Calculations on ordered In₀.₅Ga₀.₅AlBSb₃ (P1) with DFT-r2SCAN yield a cell volume per atom of 26.1 Å³/atom.
With DFT-r2SCAN, we obtain for SrMgPdSi2 (I-4m2) an a of 4.270 Å and a c-axis lattice parameter of 10.85 Å.
Calculations on LaMgSn (P4/nmm) with DFT-PBEsol yield a second-order elastic constant C33 of 78.24 GPa, a second-order elastic constant C44 of 23.91 GPa, a ν (Hill average) of 0.276, an isotropic aggregate VP of 4.085 km s⁻¹, a S-wave velocity of the polycrystalline material of 2.272 km s⁻¹ and a θD from the mean sound velocity of 249.6 K.
With DFT-PBEsol, we obtain for B substituting for Zn (site 2 of 2) in 4H-ZnS (P63mc) (1 in 16) (remark: doubtful: the moment doesn't fit the electron count, so bands are partly filled on this k-mesh) a net spin magnetisation per cell of 0.667 μB and a maximum local spin moment of 0.108 μB.